Relaxed structures from a DFT study of interstitial H in amorphous In-Si oxide (In:Si = 5:1)

They can include metastable forms and reference structures, such as a clean host or a free molecule. Learned potentials proposed many of the starting structures, and made any amorphous part.

A periodic cell (HIn50O95Si10, charge -1), relaxed in r2SCAN:
156
Lattice="12.7055 0 0 0 12.7055 0 0 0 12.7055" pbc="T T T"
O 1.266 6.528 0.129
In 4.356 9.069 0.227
In 8.588 3.069 0.253
O 3.278 4.006 0.269
O 6.657 2.396 0.39
O 7.787 7.665 0.372
O 4.848 12.675 0.396
O 4.621 6.875 0.512
O 12.588 9.226 0.535
O 0.218 3.599 0.639
In 5.346 3.978 0.651
Si 11.796 0.103 0.871
O 10.506 5.61 0.887
In 11.979 7.122 0.894
O 0.275 11.762 1.297
O 2.971 10.36 1.402
In 1.794 4.785 1.455
O 7.03 4.988 1.537
In 2.967 12.569 1.458
O 8.016 0.201 1.661
In 6.465 6.978 1.885
O 10.114 10.181 1.866
In 6.162 1.162 2.023
O 9.621 3.1 2.052
O 5.184 8.768 2.183
O 11.258 0.76 2.281
In 11.4 4.207 2.288
O 0.213 5.797 2.387
In 12.156 10.165 2.54
O 5.17 3.087 2.595
O 1.899 1.266 2.678
O 11.351 8.059 2.803
O 4.434 0.398 2.977
In 9.262 1.264 3.008
In 3.224 9.172 3.134
O 2.803 4.414 3.296
O 7.656 8.024 3.373
O 1.181 9.153 3.442
In 6.958 4.197 3.547
In 9.492 9.005 3.475
In 3.436 2.418 3.554
O 7.406 2.125 3.719
In 0.12 1.102 3.825
O 12.46 3.2 3.848
In 6.235 9.551 3.849
O 5.711 6.015 3.89
In 0.055 7.117 4.028
O 12.479 11.604 4.102
O 7.88 10.663 4.183
O 8.578 5.455 4.393
O 4.412 10.392 4.361
In 3.58 5.815 4.621
O 11.303 5.54 4.713
O 3.538 7.855 4.709
O 9.239 0.09 4.753
O 10.412 10.036 5.011
In 4.36 12.377 4.999
H 9.716 2.925 5.213
O 1.444 6.051 5.231
In 7.184 6.942 5.247
Si 7.946 11.904 5.195
O 6.506 12.674 5.159
Si 9.844 5.852 5.346
In 1.024 10.34 5.284
O 4.331 1.825 5.434
O 2.358 12.054 5.358
O 9.563 7.468 5.547
O 12.569 8.454 5.645
O 11.769 1.086 5.708
O 6.671 4.017 5.697
In 0.244 4.262 5.744
In 10.995 11.883 5.745
In 6.517 1.988 5.818
O 6.183 8.705 5.792
O 1.604 2.661 6.192
In 4.237 9.161 6.305
O 3.916 5.058 6.59
In 10.786 8.881 6.714
O 9.747 5.188 6.848
O 8.198 11.635 6.81
In 9.934 2.988 6.941
O 2.249 9.437 6.866
In 1.002 7.355 7.035
O 4.513 11.323 7.039
O 0.367 11.682 6.976
O 8.223 1.574 7.179
In 3.397 2.637 7.252
O 7.196 6.646 7.348
In 0.34 1.282 7.39
O 0.133 5.535 7.519
In 2.479 11.647 7.476
O 11.93 3.078 7.628
In 6.257 4.629 7.604
O 10.63 10.84 7.64
Si 8.094 0.146 7.941
O 5.449 2.637 7.866
Si 3.553 5.594 8.114
O 2.701 6.968 8.204
O 2.396 0.936 8.324
O 12.571 8.75 8.257
O 6.553 0.042 8.465
In 9.076 6.403 8.522
O 9.789 8.384 8.494
O 4.557 9.014 8.541
O 2.985 4.208 8.782
O 5.015 5.897 8.775
In 5.556 10.923 8.811
O 7.862 4.691 8.925
In 6.232 7.685 8.944
In 12.416 10.972 8.861
O 9.737 2.979 9.149
O 12.217 0.412 9.226
In 12.19 4.518 9.237
O 9.126 12.57 9.16
O 7.172 9.701 9.336
In 9.296 10.367 9.307
O 1.835 10.918 9.412
In 2.58 8.88 9.472
O 10.789 5.994 9.736
In 5.857 1.529 9.774
In 11.553 7.959 9.919
Si 8.467 3.629 9.965
In 10.686 1.365 10.212
O 8.028 7.209 10.292
O 7.414 2.552 10.395
O 0.955 7.693 10.439
O 11.248 10.098 10.395
O 4.527 11.905 10.427
In 2.564 0.505 10.453
O 4.074 1.994 10.562
O 1.094 5.016 10.641
O 11.847 3.09 10.844
In 3.051 3.799 10.883
O 3.203 6.371 10.997
O 5.429 7.766 10.985
Si 1.57 6.436 11.249
O 1.589 2.305 11.281
O 6.794 12.642 11.304
O 8.888 4.394 11.373
O 5.335 4.966 11.461
In 7.326 8.91 11.472
O 2.872 9.233 11.533
O 8.77 10.443 11.522
Si 4.723 6.438 11.637
Si 5.454 11.911 11.815
O 9.497 1.514 11.885
O 10.694 7.819 11.925
Si 0.183 2.64 12.023
In 9.16 6.36 12.07
O 5.833 10.344 12.206
O 2.166 12.273 12.212
In 8.572 12.442 12.404
O 12.337 1.201 12.534
In 10.596 9.882 12.508
In 1.433 10.378 12.533
O 10.694 11.996 12.701

A periodic cell (HIn50O95Si10, charge -1), relaxed in HSE06:
156
Lattice="12.7055 0 0 0 12.7055 0 0 0 12.7055" pbc="T T T"
O 1.249 6.517 0.122
In 8.604 3.003 0.212
In 4.368 9.1 0.249
O 3.284 4.035 0.277
O 6.663 2.44 0.43
O 7.781 7.67 0.374
O 4.86 12.671 0.392
O 4.626 6.932 0.505
O 12.603 9.234 0.516
O 0.226 3.604 0.631
In 5.349 4.009 0.671
Si 11.801 0.097 0.872
O 10.515 5.63 0.894
In 11.983 7.129 0.893
O 0.282 11.761 1.29
O 2.984 10.374 1.418
In 1.792 4.792 1.459
In 2.996 12.575 1.457
O 8.03 0.248 1.632
O 6.973 5.036 1.589
O 10.145 10.17 1.838
In 6.467 7.015 1.905
In 6.178 1.191 2.038
O 9.658 3.073 1.99
O 5.192 8.784 2.202
O 11.263 0.743 2.285
In 11.412 4.197 2.253
O 0.207 5.795 2.384
In 12.181 10.156 2.52
O 5.163 3.096 2.604
O 1.919 1.243 2.706
O 11.36 8.068 2.795
O 4.455 0.409 2.972
In 9.264 1.281 2.998
In 3.231 9.188 3.152
O 2.811 4.422 3.297
O 7.674 8.045 3.389
In 9.496 9.034 3.439
O 1.195 9.158 3.438
In 3.442 2.425 3.552
In 6.927 4.224 3.573
O 7.418 2.159 3.711
In 0.117 1.093 3.812
O 12.458 3.197 3.832
O 5.716 6.039 3.94
In 6.237 9.553 3.872
In 0.03 7.111 4.028
O 7.846 10.717 4.131
O 12.469 11.569 4.096
O 8.568 5.449 4.428
O 4.422 10.401 4.367
In 3.577 5.827 4.628
O 9.235 0.103 4.736
O 11.298 5.54 4.742
O 3.555 7.859 4.699
O 10.352 10.026 5.016
In 4.348 12.382 4.995
O 6.495 -0.001 5.155
O 1.433 6.063 5.207
Si 7.932 11.931 5.17
H 9.736 2.916 5.255
In 7.205 6.963 5.267
In 1.023 10.331 5.28
O 4.308 1.826 5.435
Si 9.838 5.839 5.374
O 2.366 12.034 5.367
O 9.554 7.448 5.584
O 12.555 8.449 5.635
O 11.802 1.045 5.685
O 6.643 4.01 5.715
In 0.264 4.263 5.713
In 10.988 11.864 5.719
In 6.501 1.995 5.823
O 6.178 8.709 5.797
O 1.58 2.662 6.241
In 4.233 9.165 6.302
O 3.865 5.046 6.584
In 10.774 8.872 6.706
O 2.246 9.422 6.824
O 8.176 11.637 6.778
O 9.74 5.178 6.873
In 9.919 2.999 6.979
In 0.989 7.344 7.025
O 0.374 11.666 6.975
O 4.504 11.312 7.051
O 8.201 1.567 7.177
In 3.382 2.63 7.265
In 0.325 1.264 7.391
O 7.197 6.651 7.364
O 0.176 5.488 7.492
In 2.472 11.623 7.479
In 6.257 4.629 7.617
O 10.632 10.828 7.614
O 11.896 3.033 7.686
Si 8.079 0.131 7.92
O 5.434 2.638 7.864
Si 3.537 5.588 8.107
O 2.682 6.959 8.205
O 12.537 8.71 8.234
O 2.393 0.909 8.342
O 6.547 0.032 8.47
In 9.076 6.407 8.536
O 9.778 8.386 8.492
O 4.552 9.005 8.539
O 5.007 5.902 8.741
O 3.003 4.202 8.8
In 5.55 10.912 8.812
In 12.413 10.943 8.836
O 7.856 4.702 8.937
In 6.231 7.685 8.942
O 9.114 12.539 9.126
O 12.198 0.382 9.208
O 9.681 2.953 9.169
In 12.22 4.517 9.221
O 7.165 9.696 9.337
In 9.296 10.358 9.289
O 1.824 10.849 9.384
In 2.604 8.854 9.504
O 10.82 5.992 9.691
In 5.865 1.531 9.757
In 11.549 7.952 9.913
Si 8.441 3.642 9.989
In 10.699 1.373 10.176
O 8.049 7.208 10.311
O 7.348 2.617 10.441
O 0.954 7.693 10.438
O 11.241 10.085 10.369
O 4.544 11.9 10.43
In 2.593 0.525 10.468
O 4.089 1.999 10.555
O 1.111 5.016 10.633
O 11.869 3.077 10.83
In 3.066 3.8 10.898
O 3.2 6.403 11.004
O 5.445 7.762 10.964
Si 1.568 6.437 11.248
O 1.605 2.306 11.3
O 6.807 12.644 11.316
O 8.893 4.397 11.392
O 5.313 4.989 11.484
In 7.335 8.903 11.467
O 8.781 10.429 11.52
Si 4.718 6.466 11.643
O 2.885 9.241 11.556
O 9.486 1.475 11.822
Si 5.469 11.911 11.816
O 10.703 7.814 11.923
Si 0.19 2.637 12.021
In 9.158 6.367 12.1
O 5.845 10.343 12.206
O 2.185 12.276 12.211
In 8.585 12.414 12.398
In 10.619 9.882 12.483
In 1.457 10.386 12.546
O 12.338 1.21 12.55
O 10.705 11.993 12.7

A periodic cell (HIn50O95Si10, charge +1), relaxed in r2SCAN:
156
Lattice="12.7055 0 0 0 12.7055 0 0 0 12.7055" pbc="T T T"
O 1.34 6.64 0.16
O 6.632 2.41 0.297
O 3.266 4.039 0.265
In 4.413 9.092 0.289
In 8.525 3.214 0.382
O 7.83 7.68 0.392
O 4.817 12.676 0.383
O 4.702 6.892 0.503
O 12.599 9.308 0.508
In 5.33 3.997 0.628
O 10.583 5.546 0.739
O 0.297 3.588 0.834
Si 11.756 0.143 0.861
In 11.99 7.175 0.858
O 0.241 11.848 1.334
O 2.975 10.36 1.406
In 1.837 4.896 1.469
O 7.085 4.947 1.515
In 2.934 12.552 1.452
O 7.928 0.198 1.715
O 10.124 10.411 1.819
In 6.081 1.152 1.941
In 6.528 6.971 1.911
O 11.174 0.8 2.239
O 9.593 3.186 2.154
O 5.201 8.737 2.245
O 0.234 5.901 2.343
In 11.358 4.35 2.414
In 12.167 10.251 2.524
O 1.864 1.268 2.638
O 5.17 3.062 2.551
O 11.312 8.208 2.711
O 4.394 0.383 2.965
In 9.198 1.299 2.993
In 3.216 9.218 3.17
O 2.778 4.387 3.285
In 9.402 9.188 3.325
In 3.418 2.399 3.508
O 7.729 7.941 3.488
O 1.158 9.323 3.463
In 6.919 4.181 3.56
In 0.086 1.104 3.738
O 7.404 2.182 3.82
O 5.674 5.956 3.843
O 12.333 3.123 3.923
In 12.692 7.221 3.973
In 6.233 9.359 3.999
O 11.147 5.699 4.228
O 7.749 10.691 4.15
O 12.313 11.755 4.226
O 4.455 10.337 4.442
O 8.526 5.427 4.55
In 3.465 5.797 4.621
O 9.191 0.066 4.678
O 3.465 7.836 4.706
In 4.361 12.359 4.991
O 1.31 6.05 5.149
O 10.237 9.903 5.079
O 6.461 0.039 5.199
Si 7.871 11.938 5.155
Si 9.962 5.505 5.321
In 0.965 10.416 5.33
O 2.361 12.034 5.346
O 4.251 1.839 5.392
In 7.013 6.622 5.418
O 12.553 8.514 5.618
In 0.126 4.229 5.739
In 10.819 11.853 5.836
In 6.423 2.068 5.863
O 6.586 4.142 5.863
O 6.116 8.457 5.909
O 10.436 4.136 6.056
O 1.416 2.584 6.228
O 11.289 1.123 6.302
In 4.187 9.123 6.338
O 9.899 6.765 6.382
O 3.678 4.941 6.533
In 10.794 8.784 6.767
O 8.201 11.645 6.761
O 2.209 9.436 6.876
In 1.03 7.366 6.965
O 0.387 11.762 7.028
O 4.518 11.293 7.052
O 8.227 1.568 7.172
In 3.301 2.664 7.181
In 10.118 2.58 7.338
O 0.088 5.552 7.422
O 7.267 6.499 7.518
In 2.503 11.657 7.494
In 0.307 1.239 7.592
O 10.672 10.777 7.654
O 5.352 2.536 7.836
Si 8.084 0.121 7.929
In 6.478 4.395 7.964
Si 3.535 5.527 8.061
O 12.029 2.973 8.196
O 2.715 6.931 8.164
O 12.568 8.696 8.242
O 2.395 0.935 8.353
O 6.556 0.04 8.483
O 8.623 4.463 8.535
In 9.197 6.477 8.507
O 4.564 8.985 8.537
O 9.811 8.449 8.615
O 5.026 5.792 8.677
O 2.926 4.187 8.8
In 5.561 10.903 8.824
In 6.215 7.648 8.907
In 12.457 10.916 8.869
O 9.106 12.489 9.143
In 12.407 4.672 9.247
O 7.169 9.656 9.348
In 9.297 10.375 9.328
O 1.862 10.868 9.42
O 12.332 0.293 9.513
O 9.675 2.437 9.453
In 2.628 8.857 9.473
In 5.837 1.514 9.815
O 10.889 6.014 9.767
O 7.041 3.152 9.905
Si 8.6 3.551 9.911
In 11.589 8 9.964
O 8.063 7.1 10.307
O 11.266 10.118 10.417
O 4.51 11.897 10.417
In 2.503 0.528 10.457
O 0.994 7.749 10.458
In 10.773 1.06 10.584
O 4.053 1.974 10.644
O 1.139 5.083 10.731
In 3.087 3.815 10.883
O 5.497 7.751 10.945
O 3.249 6.445 10.981
O 1.48 2.402 11.23
O 11.75 3.35 11.17
O 6.751 0.02 11.296
O 8.961 4.321 11.325
Si 1.639 6.521 11.288
O 5.316 4.969 11.437
In 7.344 8.884 11.454
O 2.968 9.231 11.541
H 11.069 3.903 11.594
Si 4.763 6.463 11.628
O 8.748 10.472 11.56
Si 5.429 11.92 11.797
O 9.325 1.567 11.996
In 9.181 6.37 12.028
O 10.694 7.867 11.951
Si 0.236 2.723 12.194
O 5.866 10.373 12.203
O 2.103 12.297 12.214
O 12.283 1.279 12.527
In 10.614 9.945 12.482
In 1.485 10.351 12.463
O 10.717 12.105 12.537
In 8.483 12.435 12.477

A periodic cell (HIn50O95Si10, charge +1), relaxed in HSE06:
156
Lattice="12.7055 0 0 0 12.7055 0 0 0 12.7055" pbc="T T T"
O 1.306 6.598 0.144
O 6.654 2.454 0.334
O 3.28 4.074 0.267
In 4.422 9.121 0.301
In 8.57 3.152 0.35
O 7.819 7.682 0.385
O 4.844 12.679 0.378
O 4.705 6.953 0.488
O 12.609 9.309 0.501
In 5.348 4.029 0.642
O 10.592 5.537 0.728
Si 11.744 0.123 0.847
O 0.312 3.549 0.863
In 11.991 7.164 0.858
O 0.234 11.847 1.338
O 2.991 10.369 1.42
In 2.987 12.554 1.443
In 1.832 4.88 1.476
O 7.029 5.001 1.581
O 7.947 0.228 1.678
O 10.144 10.368 1.814
In 6.527 7.007 1.92
In 6.11 1.185 1.957
O 9.619 3.166 2.119
O 11.167 0.792 2.22
O 0.226 5.884 2.343
O 5.21 8.754 2.256
In 11.358 4.341 2.414
O 5.161 3.074 2.548
In 12.177 10.239 2.512
O 1.906 1.249 2.636
O 11.325 8.192 2.71
O 4.427 0.393 2.959
In 9.193 1.301 2.984
In 3.214 9.23 3.183
O 2.785 4.393 3.292
In 9.416 9.194 3.333
In 3.435 2.407 3.5
O 7.732 7.973 3.494
O 1.162 9.354 3.463
In 6.889 4.199 3.594
In 0.098 1.078 3.654
O 7.395 2.191 3.781
O 12.346 3.091 3.916
O 5.671 5.974 3.91
In 12.669 7.201 3.977
In 6.235 9.404 3.99
O 7.751 10.722 4.129
O 11.143 5.661 4.242
O 12.309 11.768 4.227
O 4.451 10.355 4.431
O 8.519 5.437 4.592
In 3.477 5.807 4.627
O 9.191 0.084 4.675
O 3.474 7.84 4.689
In 4.344 12.367 4.984
O 1.31 6.055 5.127
O 10.234 9.902 5.083
Si 7.87 11.956 5.147
O 6.453 0.044 5.195
Si 9.963 5.489 5.349
In 0.96 10.421 5.327
O 4.228 1.837 5.39
In 7.038 6.699 5.403
O 2.363 12.025 5.36
O 12.55 8.498 5.607
In 0.166 4.228 5.691
In 10.818 11.855 5.837
In 6.409 2.048 5.866
O 6.586 4.09 5.857
O 6.11 8.508 5.887
O 10.43 4.123 6.088
O 1.392 2.599 6.307
In 4.178 9.14 6.324
O 11.262 1.098 6.379
O 9.923 6.756 6.396
O 3.653 4.938 6.531
O 8.193 11.649 6.744
In 10.801 8.783 6.765
O 2.202 9.427 6.829
In 1.022 7.354 6.96
O 0.39 11.752 7.034
O 4.504 11.29 7.06
O 8.216 1.562 7.168
In 3.289 2.654 7.197
In 10.113 2.565 7.354
O 0.133 5.5 7.391
O 7.259 6.541 7.493
In 2.492 11.639 7.499
In 0.293 1.23 7.622
O 10.677 10.767 7.643
O 5.337 2.532 7.826
Si 8.076 0.115 7.918
In 6.455 4.403 7.93
Si 3.529 5.524 8.058
O 2.701 6.921 8.166
O 12.549 8.661 8.224
O 11.981 2.908 8.326
O 2.385 0.907 8.379
O 6.553 0.032 8.481
In 9.18 6.496 8.509
O 4.55 8.984 8.527
O 8.547 4.511 8.563
O 5.029 5.8 8.641
O 9.802 8.457 8.6
O 2.961 4.182 8.816
In 5.555 10.899 8.815
In 6.203 7.659 8.889
In 12.453 10.897 8.862
O 9.1 12.474 9.121
In 12.408 4.671 9.218
O 7.157 9.656 9.34
In 9.3 10.372 9.317
O 9.609 2.467 9.449
O 1.851 10.811 9.395
O 12.309 0.263 9.518
In 2.645 8.838 9.506
O 10.902 6.018 9.714
In 5.831 1.511 9.791
O 6.998 3.156 9.913
Si 8.543 3.582 9.918
In 11.585 7.991 9.955
O 8.089 7.117 10.322
O 11.262 10.093 10.401
O 4.53 11.896 10.416
In 2.527 0.539 10.478
In 10.781 1.125 10.526
O 0.991 7.742 10.457
O 4.061 1.976 10.639
O 1.147 5.075 10.693
In 3.093 3.811 10.898
O 5.504 7.746 10.913
O 3.241 6.464 10.987
O 11.755 3.359 11.221
O 6.766 0.026 11.297
O 1.495 2.394 11.264
O 8.913 4.331 11.338
Si 1.629 6.506 11.276
In 7.346 8.877 11.439
O 5.307 4.996 11.46
Si 4.756 6.487 11.628
O 2.968 9.236 11.565
O 8.755 10.453 11.551
H 11.137 3.954 11.674
Si 5.45 11.923 11.792
O 9.356 1.532 11.968
In 9.172 6.377 12.048
O 10.708 7.851 11.954
Si 0.242 2.7 12.215
O 5.874 10.374 12.198
O 2.128 12.287 12.219
O 12.282 1.256 12.518
In 10.623 9.928 12.469
In 1.498 10.354 12.488
In 8.502 12.416 12.454
O 10.709 12.07 12.551

A periodic cell (HIn50O95Si10, charge +1), relaxed in r2SCAN:
156
Lattice="12.7055 0 0 0 12.7055 0 0 0 12.7055" pbc="T T T"
O 1.292 6.606 0.134
O 3.264 4.038 0.17
In 8.771 3.16 0.286
In 4.396 9.148 0.254
O 4.848 0.053 0.37
O 6.822 2.454 0.375
In 5.289 3.776 0.432
O 7.778 7.632 0.36
O 12.594 9.266 0.526
O 4.621 6.942 0.59
O 0.261 3.635 0.755
Si 11.792 0.12 0.895
O 10.386 5.598 0.89
In 11.93 7.14 0.893
O 0.281 11.804 1.335
In 1.832 4.885 1.408
O 2.977 10.381 1.407
In 2.954 12.577 1.442
O 7.989 0.168 1.675
O 7.486 5.084 1.727
H 8.422 5.364 1.823
O 10.134 10.361 1.834
In 6.453 7.033 1.918
In 6.182 1.172 1.989
O 9.678 3.126 2.132
O 5.212 8.824 2.22
O 11.234 0.752 2.3
O 0.238 5.881 2.348
In 11.41 4.311 2.439
O 5.211 3.152 2.46
In 12.178 10.221 2.536
O 1.878 1.265 2.667
O 11.321 8.18 2.751
O 4.434 0.441 2.941
In 9.246 1.255 2.972
In 3.207 9.201 3.144
O 2.79 4.409 3.228
In 9.413 9.153 3.332
In 3.449 2.433 3.452
O 7.695 7.973 3.487
O 1.162 9.28 3.478
In 6.884 4.165 3.646
In 0.116 1.098 3.835
O 7.392 2.139 3.75
O 5.673 5.972 3.811
O 12.345 3.123 3.99
In 12.693 7.171 4.008
In 6.219 9.466 3.956
O 7.789 10.716 4.083
O 11.112 5.697 4.224
O 12.338 11.702 4.234
O 4.403 10.36 4.416
O 8.489 5.452 4.562
In 3.412 5.793 4.623
O 9.197 0.076 4.691
O 3.467 7.826 4.687
In 4.323 12.375 4.96
O 10.224 9.876 5.09
Si 7.879 11.927 5.131
O 1.28 5.988 5.231
O 6.449 12.704 5.159
O 4.256 1.852 5.343
Si 9.932 5.514 5.318
In 0.981 10.379 5.344
In 7.021 6.755 5.353
O 2.335 12.054 5.353
O 12.564 8.473 5.647
O 6.588 4.049 5.82
In 10.831 11.816 5.813
In 6.413 1.998 5.864
In 0.063 4.171 5.894
O 6.12 8.568 5.859
O 10.371 4.136 6.05
O 11.349 1.098 6.183
O 1.438 2.539 6.203
In 4.179 9.127 6.324
O 9.874 6.78 6.374
O 3.759 4.959 6.521
O 8.183 11.598 6.729
In 10.802 8.784 6.779
O 2.215 9.432 6.899
In 0.983 7.303 7.034
O 4.512 11.289 7.038
O 0.394 11.74 7.032
O 8.222 1.514 7.116
In 3.305 2.641 7.149
In 10.108 2.502 7.236
O 7.181 6.543 7.453
In 2.506 11.655 7.501
In 0.329 1.208 7.562
O 0 5.539 7.555
O 10.677 10.779 7.651
O 5.34 2.514 7.798
Si 8.071 0.076 7.895
In 6.439 4.41 7.893
O 12.026 2.988 8.016
Si 3.547 5.516 8.053
O 2.728 6.915 8.157
O 12.572 8.701 8.263
O 6.536 0.022 8.428
O 2.429 0.935 8.365
O 8.526 4.528 8.502
In 9.13 6.516 8.466
O 4.552 8.974 8.54
O 9.81 8.459 8.619
O 2.912 4.16 8.735
O 5.015 5.752 8.741
In 5.553 10.89 8.813
In 12.452 10.926 8.883
In 6.176 7.625 8.962
O 9.087 12.474 9.105
O 9.652 2.499 9.341
In 9.299 10.38 9.337
In 12.207 4.565 9.368
O 7.152 9.663 9.364
O 1.863 10.885 9.425
O 12.334 0.311 9.451
In 2.603 8.873 9.458
In 5.822 1.493 9.75
O 7.01 3.126 9.85
Si 8.552 3.576 9.845
O 10.768 6.034 9.816
In 11.594 7.98 9.969
O 7.984 7.129 10.261
O 1.022 7.701 10.421
O 11.283 10.102 10.428
O 4.536 11.952 10.406
In 2.549 0.53 10.475
In 10.883 1.262 10.522
O 4.102 2.031 10.683
O 1.113 5.056 10.692
In 2.948 3.787 10.804
O 11.78 3.192 11.027
O 3.275 6.309 11.042
O 5.42 7.812 11.017
O 6.782 0.054 11.279
O 1.527 2.321 11.298
O 8.869 4.337 11.267
Si 1.641 6.476 11.272
In 7.323 8.902 11.465
O 2.917 9.215 11.541
O 5.589 5.119 11.611
O 8.765 10.449 11.553
Si 4.773 6.485 11.729
Si 5.457 11.978 11.796
O 9.364 1.522 11.882
In 9.183 6.354 11.924
O 10.692 7.847 11.957
Si 0.182 2.719 12.124
O 5.866 10.427 12.205
O 2.148 12.274 12.214
In 8.536 12.421 12.424
In 10.63 9.935 12.494
In 1.458 10.358 12.494
O 12.304 1.267 12.587
O 10.727 12.072 12.618

A periodic cell (HIn50O95Si10, charge +1), relaxed in HSE06:
156
Lattice="12.7055 0 0 0 12.7055 0 0 0 12.7055" pbc="T T T"
O 1.277 6.572 0.13
In 8.853 3.09 0.235
O 3.309 4.061 0.168
O 4.888 0.073 0.348
In 4.417 9.193 0.267
O 6.869 2.512 0.378
In 5.353 3.849 0.448
O 7.764 7.658 0.36
O 12.6 9.259 0.526
O 4.636 7.011 0.589
O 0.305 3.596 0.822
Si 11.79 0.09 0.873
O 10.38 5.598 0.896
In 11.924 7.128 0.898
In 1.854 4.884 1.409
O 3 10.402 1.422
O 0.283 11.796 1.357
In 3.028 12.588 1.407
O 8.028 0.216 1.607
O 7.443 5.143 1.78
H 8.395 5.357 1.798
O 10.149 10.304 1.83
In 6.461 7.081 1.937
In 6.227 1.209 1.958
O 9.705 3.117 2.101
O 5.228 8.852 2.235
O 11.225 0.732 2.272
O 0.232 5.866 2.346
O 5.24 3.184 2.445
In 11.428 4.288 2.414
In 12.174 10.204 2.526
O 1.951 1.259 2.624
O 11.322 8.151 2.76
O 4.488 0.47 2.918
In 9.249 1.257 2.955
O 2.814 4.421 3.228
In 3.207 9.227 3.156
In 3.5 2.45 3.411
In 9.42 9.166 3.351
O 7.707 7.996 3.51
O 1.159 9.303 3.474
In 0.162 1.032 3.679
O 7.405 2.159 3.721
In 6.907 4.182 3.667
O 5.695 5.986 3.85
O 12.381 3.046 3.933
In 12.691 7.169 3.999
In 6.221 9.494 3.967
O 7.78 10.746 4.056
O 12.324 11.717 4.237
O 11.184 5.605 4.3
O 4.405 10.383 4.408
O 8.528 5.451 4.621
In 3.454 5.808 4.618
O 9.197 0.086 4.674
O 3.48 7.833 4.656
In 4.301 12.392 4.935
O 6.433 0.021 5.136
O 10.234 9.877 5.098
Si 7.868 11.955 5.107
O 1.297 5.996 5.192
O 4.204 1.865 5.332
In 0.967 10.379 5.341
O 2.327 12.058 5.333
Si 9.97 5.471 5.379
In 7.051 6.791 5.35
O 12.568 8.437 5.646
In 0.105 4.198 5.718
O 6.578 4.031 5.813
O 6.099 8.579 5.842
In 10.823 11.83 5.83
In 6.376 1.997 5.861
O 10.401 4.091 6.117
In 4.166 9.145 6.311
O 11.261 1.078 6.351
O 1.34 2.591 6.356
O 9.938 6.744 6.417
O 3.722 4.963 6.516
O 8.152 11.596 6.694
In 10.814 8.777 6.781
O 2.21 9.452 6.842
In 0.939 7.226 7.037
O 4.497 11.291 7.035
O 0.387 11.729 7.03
O 8.171 1.5 7.09
In 3.261 2.635 7.168
In 10.041 2.496 7.314
O 7.191 6.581 7.441
O 0.064 5.368 7.504
In 2.49 11.642 7.48
In 0.278 1.195 7.618
O 10.696 10.757 7.645
O 5.308 2.518 7.766
Si 8.036 0.062 7.868
In 6.393 4.431 7.861
Si 3.53 5.522 8.048
O 2.685 6.904 8.157
O 12.553 8.624 8.244
O 6.509 0.021 8.422
O 2.407 0.907 8.363
O 11.831 2.756 8.452
O 8.454 4.559 8.526
In 9.124 6.522 8.481
O 4.532 8.971 8.528
O 9.794 8.461 8.604
O 5.009 5.794 8.692
O 2.957 4.16 8.759
In 5.532 10.888 8.802
In 6.179 7.649 8.947
In 12.457 10.903 8.882
O 9.06 12.434 9.051
In 9.304 10.372 9.318
O 9.404 2.444 9.379
In 12.233 4.56 9.373
O 7.131 9.663 9.351
O 1.861 10.832 9.39
O 12.39 0.248 9.519
In 2.621 8.86 9.493
In 5.792 1.506 9.712
O 10.805 6.031 9.747
O 6.862 3.221 9.87
Si 8.418 3.616 9.866
In 11.587 7.967 9.968
O 8.003 7.146 10.279
In 10.959 1.445 10.365
O 1.026 7.706 10.437
O 11.287 10.059 10.411
O 4.559 11.942 10.404
In 2.506 0.526 10.467
O 4.059 1.999 10.635
O 1.145 5.063 10.666
In 2.948 3.766 10.823
O 5.428 7.839 10.994
O 3.284 6.343 11.057
O 11.757 3.272 11.159
O 6.807 0.08 11.264
O 1.501 2.334 11.304
O 8.81 4.354 11.28
Si 1.65 6.477 11.273
In 7.324 8.915 11.45
O 8.779 10.44 11.527
O 5.614 5.186 11.643
O 2.921 9.227 11.574
Si 4.778 6.535 11.737
Si 5.491 11.994 11.775
O 9.505 1.487 11.865
In 9.145 6.367 11.967
O 10.696 7.817 11.96
Si 0.181 2.707 12.179
O 5.889 10.445 12.207
O 2.17 12.259 12.21
In 8.591 12.432 12.358
In 10.634 9.906 12.478
In 1.47 10.358 12.531
O 12.339 1.243 12.608
O 10.741 12.009 12.638
